Computed values

When Ta2N (P-3m1) is calculated with PBEsol on rescaled r2SCAN geometries, the bulk density of states at the Fermi level is 0.377 states/(eV atom).